According to r²SCAN+rVV10, monoclinic La6Cs2N2Te7 (space group C2/m) has a shortest La–N distance of 2.27 Å, a shortest La–Te distance of 3.20 Å and a shortest Cs–Te distance of 3.93 Å.

At the r²SCAN+rVV10 level, SnCsI2Br perovskite (space group P4/mmm) shows a cesium electric field gradient (V_zz) of -0.40 ×10²¹ V/m², an asymmetry parameter of the electric field gradient at Cs of 0.00, a Cs quadrupolar coupling magnitude of 0.033 MHz, a highest-frequency Cs NQR line of 0.007 MHz, a tin electric field gradient (V_zz) of 1.23 ×10²¹ V/m² and an asymmetry parameter of the electric field gradient at Sn of 0.00.

According to DFT (r2SCAN), orthorhombic Sn4Ag3Ca2 (space group Fmmm) has a calcium electric field gradient (V_zz) of -0.73 ×10²¹ V/m², an asymmetry parameter of the electric field gradient at Ca of 0.84, a Ca quadrupolar coupling magnitude of 0.722 MHz, a highest-frequency Ca NQR line of 0.143 MHz, a tin electric field gradient (V_zz) of -8.07 ×10²¹ V/m² and an asymmetry parameter of the electric field gradient at Sn of 0.36.

According to r²SCAN+U, triclinic Sr6MnInB6O18 (space group P-1) has a total magnetic moment per atom of 0.1 μB/atom.

According to hybrid DFT (HSE06), orthorhombic C17H18OS2 (space group Iba2) has a calculated E_g (direct) of 4.37 eV and a calculated band-gap energy (incl. SOC) of 4.37 eV.

According to r²SCAN+rVV10, triclinic C15H8Br2N2 (space group P-1) has a calculated E_g (direct) of 2.58 eV.

According to DFT (r2SCAN), orthorhombic Zn4YSr2Si4 (space group Immm) has a R at λ = 450 nm of 48 %, a R at λ = 550 nm of 44 %, a R at λ = 633 nm of 42 % and a R at λ = 650 nm of 41 %.

According to DFT (r2SCAN), orthorhombic PdYSi (space group Pmmn) has an electronic DOS at the Fermi energy of 0.29 per eV per atom.